First-principles data

Crystal; Case; Functional; Overall barrier (without zero-point energy) [eV]
outward hopping of atomic C at the Pd(111) facet; 1.7 carbon atoms per square nanometer, reaching the best surface site from the best buried site no deeper than 2.15 Å; BEEF-vdW on rescaled rev-vdW-DF2 geometries; 0.85